Computed values

YCo2P2 (I4/mmm), -1.6% biaxial strain in the (100) plane
functional: r²SCAN
net spin moment: 0.32 Bohr magnetons per atom

FeRuSrGe₂ (F222)
functional: GGA-PBEsol
net spin moment: 0.31 Bohr magnetons per atom

InVPF₆ (P3)
functional: DFT-LDA
net spin moment: 0.33 Bohr magnetons per atom

Ga₄Mn (Im3̄m), (111) biaxial strain, ε = +2%
functional: rVV10
net spin moment: 0.00 Bohr magnetons per atom

wolframite WNiO₄, (100) biaxial strain, ε = -3%
functional: r²SCAN+rVV10
remark: not the ground state
net spin moment: 0.33 Bohr magnetons per atom

Cu₂Fe₂Co (P2/m)
functional: GGA-PBEsol
net spin moment: 1.34 Bohr magnetons per atom

Ba2Mn2Ni2SbAs3 (C2)
functional: GGA-PBEsol
net spin moment: 0.59 Bohr magnetons per atom

WNiF₆ (R3̄)
functional: HSE12s
net spin moment: 0.00 Bohr magnetons per atom

BiAgEu (P6₃mc)
functional: GGA-PBEsol
net spin moment: 2.33 Bohr magnetons per atom

InCuNiCo (Pmmm)
functional: GGA-PBEsol
net spin moment: 0.23 Bohr magnetons per atom

Co₂CaB₂N (I4/mmm)
functional: HSE
remark: doubtful: the cell isn't fully relaxed
net spin moment: 0.56 Bohr magnetons per atom

PdPtFe₂ (P4/mmm), (001) biaxial strain, ε = +1.6%
functional: TPSS
net spin moment: 1.71 Bohr magnetons per atom